First-principles data

At the DFT-PBEsol level, Ta3Zr2Si4 in P21/c, no. 14 shows a bulk modulus of 191 GPa.